At the r2SCAN+rVV10 level, one CO2 molecule in non-crystalline TiSi2O6 (at one cell's bottleneck, in a ring of 2 Ti, 4 Si and 6 O atoms, centred 2.3 Å from the nearest atom of the undisturbed glass, closest contact C to O 2.51 Å, at the transition state) (remark: a learned potential made the glass; bonds of the glass change; for the intact gas, which may also react with the glass) shows a harmonic wavenumber of the guest with the glass held still (highest mode) of 2390 cm-1, a harmonic wavenumber of the guest with the glass held still (2nd highest mode) of 1340 cm-1, a harmonic wavenumber of the guest with the glass held still (3rd highest mode) of 620 cm-1, a harmonic wavenumber of the guest with the glass held still (4th highest mode) of 610 cm-1, a harmonic wavenumber of the guest with the glass held still (5th highest mode) of 270 cm-1 and a harmonic wavenumber of the guest with the glass held still (6th highest mode) of 210 cm-1. At the r2SCAN+rVV10 level, one NH3 molecule in non-crystalline As2Se3 (at rest in the deepest energy well of a single cell, centered 2.97 Å from the closest atom of the undisturbed matrix, with a closest contact of 2.64 Å between N and As) (remark: a learned potential made the glass) shows a harmonic wavenumber of the guest with the glass held still (highest mode) of 3540 cm-1, a harmonic wavenumber of the guest with the glass held still (2nd highest mode) of 3520 cm-1, a harmonic wavenumber of the guest with the glass held still (3rd highest mode) of 3400 cm-1, a harmonic wavenumber of the guest with the glass held still (4th highest mode) of 1610 cm-1, a harmonic wavenumber of the guest with the glass held still (5th highest mode) of 1600 cm-1 and a harmonic wavenumber of the guest with the glass held still (6th highest mode) of 1080 cm-1. At the r2SCAN+rVV10 level, one triplet O2 molecule in amorphous GeS2 (at one cell's bottleneck, centred 2.42 Å from the nearest atom of the undisturbed glass, closest contact O to S 2.88 Å, at the transition state) (remark: a learned potential made the glass; the search can miss sites where the gas takes an electron or reacts; one of the path's saddles is unconfirmed, so the barrier may be too low) shows a harmonic wavenumber of the guest with the glass held still (highest mode) of 1600 cm-1, a harmonic wavenumber of the guest with the glass held still (2nd highest mode) of 170 cm-1, a harmonic wavenumber of the guest with the glass held still (3rd highest mode) of 150 cm-1, a harmonic wavenumber of the guest with the glass held still (4th highest mode) of 140 cm-1 and a harmonic wavenumber of the guest with the glass held still (5th highest mode) of 140 cm-1. At the r2SCAN+rVV10 level, one He atom in amorphous Y2Si2O7 (at one cell's lowest site, centred 2.57 Å from the nearest atom of the undisturbed glass, closest contact He to O 2.60 Å, at rest) (remark: a learned potential made the glass) shows a harmonic wavenumber of the guest with the glass held still (highest mode) of 240 cm-1 and a harmonic wavenumber of the guest with the glass held still (2nd highest mode) of 220 cm-1. According to r2SCAN+rVV10, one NH3 molecule in non-crystalline GeO2 (at rest in the deepest energy well of a single cell, centered 2.45 Å from the closest atom of the undisturbed matrix, with a closest contact of 1.96 Å between H and O) (remark: a learned potential made the glass) has a harmonic wavenumber of the guest with the glass held still (highest mode) of 3480 cm-1, a harmonic wavenumber of the guest with the glass held still (2nd highest mode) of 3420 cm-1, a harmonic wavenumber of the guest with the glass held still (3rd highest mode) of 3310 cm-1, a harmonic wavenumber of the guest with the glass held still (4th highest mode) of 1640 cm-1, a harmonic wavenumber of the guest with the glass held still (5th highest mode) of 1590 cm-1 and a harmonic wavenumber of the guest with the glass held still (6th highest mode) of 1300 cm-1. At the r2SCAN+rVV10 level, one H2O molecule in non-crystalline GeSe (at rest in the deepest energy well of a single cell, centered 2.92 Å from the closest atom of the undisturbed matrix, with a closest contact of 2.56 Å between H and Se) (remark: a learned potential made the glass) shows a harmonic wavenumber of the guest with the glass held still (highest mode) of 3700 cm-1, a harmonic wavenumber of the guest with the glass held still (2nd highest mode) of 3610 cm-1, a harmonic wavenumber of the guest with the glass held still (3rd highest mode) of 1570 cm-1, a harmonic wavenumber of the guest with the glass held still (4th highest mode) of 430 cm-1, a harmonic wavenumber of the guest with the glass held still (5th highest mode) of 350 cm-1 and a harmonic wavenumber of the guest with the glass held still (6th highest mode) of 250 cm-1. According to r2SCAN+rVV10, one N2 molecule in non-crystalline LaAlO3 (at rest in the deepest energy well of a single cell, centered 2.39 Å from the closest atom of the undisturbed matrix, with a closest contact of 2.25 Å between N and Al) (remark: a learned potential made the glass; bonds of the glass change) has a harmonic wavenumber of the guest with the glass held still (highest mode) of 2450 cm-1, a harmonic wavenumber of the guest with the glass held still (2nd highest mode) of 310 cm-1, a harmonic wavenumber of the guest with the glass held still (3rd highest mode) of 200 cm-1, a harmonic wavenumber of the guest with the glass held still (4th highest mode) of 200 cm-1, a harmonic wavenumber of the guest with the glass held still (5th highest mode) of 180 cm-1 and a harmonic wavenumber of the guest with the glass held still (6th highest mode) of 150 cm-1. According to r2SCAN+rVV10, one Kr atom in non-crystalline SnO2 (at rest in the deepest energy well of a single cell, centered 2.69 Å from the closest atom of the undisturbed matrix, with a closest contact of 2.83 Å between Kr and O) (remark: a learned potential made the glass) has a harmonic wavenumber of the guest with the glass held still (highest mode) of 150 cm-1, a harmonic wavenumber of the guest with the glass held still (2nd highest mode) of 90 cm-1 and a harmonic wavenumber of the guest with the glass held still (3rd highest mode) of 50 cm-1. At the r2SCAN+rVV10 level, one N2 molecule in non-crystalline HfAl2O5 (at rest in the deepest energy well of a single cell, centered 0.73 Å from the closest atom of the undisturbed matrix, with a closest contact of 2.30 Å between N and Hf) (remark: a learned potential made the glass; bonds of the glass change; for the intact gas, which may also react with the glass; counted from a lower form of the glass) shows a harmonic wavenumber of the guest with the glass held still (highest mode) of 2470 cm-1, a harmonic wavenumber of the guest with the glass held still (2nd highest mode) of 360 cm-1, a harmonic wavenumber of the guest with the glass held still (3rd highest mode) of 330 cm-1, a harmonic wavenumber of the guest with the glass held still (4th highest mode) of 270 cm-1, a harmonic wavenumber of the guest with the glass held still (5th highest mode) of 240 cm-1 and a harmonic wavenumber of the guest with the glass held still (6th highest mode) of 190 cm-1. At the r2SCAN+rVV10 level, one Xe atom in non-crystalline GeSe2 (single-cell bottleneck, center-to-nearest-atom distance 2.23 Å in the pristine glass, closest approach 3.33 Å between Xe and Se, evaluated at the transition state) (remark: a learned potential made the glass; what the saddle joins is unconfirmed; counted from a lower form of the glass; the top is approximate, as no saddle converged) shows a harmonic wavenumber of the guest with the glass held still (highest mode) of 100 cm-1 and a harmonic wavenumber of the guest with the glass held still (2nd highest mode) of 60 cm-1. At the r2SCAN+rVV10 level, one He atom in non-crystalline MgSiO3 (at one cell's bottleneck, in a ring of 3 Mg, 3 Si and 6 O atoms, centred 1.73 Å from the nearest atom of the undisturbed glass, closest contact He to Mg 1.93 Å, at the transition state) (remark: a learned potential made the glass) shows a harmonic wavenumber of the guest with the glass held still (highest mode) of 760 cm-1 and a harmonic wavenumber of the guest with the glass held still (2nd highest mode) of 520 cm-1. According to r2SCAN+rVV10, one Ar atom in non-crystalline InGaZnO4 (single-cell bottleneck, center-to-nearest-atom distance 1.95 Å in the pristine glass, closest approach 2.51 Å between Ar and O, evaluated at the transition state) (remark: a learned potential made the glass; bonds of the glass change; the gas only turns or shifts at the saddle; the barrier is only a lower bound for its path; a lower path may be missing; the top is approximate, as no saddle converged) has a harmonic wavenumber of the guest with the glass held still (highest mode) of 300 cm-1 and a harmonic wavenumber of the guest with the glass held still (2nd highest mode) of 280 cm-1. At the r2SCAN+rVV10 level, one N2 molecule in non-crystalline Na2Si2O5 (at one cell's bottleneck, in a ring of 2 Na, 4 Si and 6 O atoms, centred 2.23 Å from the nearest atom of the undisturbed glass, closest contact N to Na 2.44 Å, at the transition state) (remark: a learned potential made the glass) shows a harmonic wavenumber of the guest with the glass held still (highest mode) of 2480 cm-1, a harmonic wavenumber of the guest with the glass held still (2nd highest mode) of 350 cm-1, a harmonic wavenumber of the guest with the glass held still (3rd highest mode) of 310 cm-1, a harmonic wavenumber of the guest with the glass held still (4th highest mode) of 210 cm-1 and a harmonic wavenumber of the guest with the glass held still (5th highest mode) of 160 cm-1. At the r2SCAN+rVV10 level, one H2O molecule in borosilicate glass with four B to 15 Si (modelled as Si30B8O72) (at one cell's lowest site, centred 2.08 Å from the nearest atom of the undisturbed glass, closest contact O to B 1.71 Å, at rest) (remark: the glass is a bond-switching model) shows a harmonic wavenumber of the guest with the glass held still (7th highest mode) of 370 cm-1, a harmonic wavenumber of the guest with the glass held still (8th highest mode) of 260 cm-1 and a harmonic wavenumber of the guest with the glass held still (9th highest mode) of 220 cm-1. According to r2SCAN+rVV10, one Cl2 molecule in bond-switching model of amorphous SiO2 at normal density (at one cell's bottleneck, in a ring of 7 Si and 7 O atoms, centred 2.54 Å from the nearest atom of the undisturbed glass, closest contact Cl to O 2.61 Å, at the transition state) (remark: the glass is a bond-switching model) has a harmonic wavenumber of the guest with the glass held still (highest mode) of 560 cm-1, a harmonic wavenumber of the guest with the glass held still (2nd highest mode) of 230 cm-1, a harmonic wavenumber of the guest with the glass held still (3rd highest mode) of 200 cm-1, a harmonic wavenumber of the guest with the glass held still (4th highest mode) of 170 cm-1 and a harmonic wavenumber of the guest with the glass held still (5th highest mode) of 120 cm-1. At the r2SCAN+rVV10 level, one Xe atom in a-Si:H with 10 at.% H (H12Si108 model) (at rest in the deepest energy well of a single cell, centered 2.13 Å from the closest atom of the undisturbed matrix, with a closest contact of 2.62 Å between Xe and H) (remark: a learned potential made the glass) shows a harmonic wavenumber of the guest with the glass held still (highest mode) of 110 cm-1, a harmonic wavenumber of the guest with the glass held still (2nd highest mode) of 70 cm-1 and a harmonic wavenumber of the guest with the glass held still (3rd highest mode) of 60 cm-1.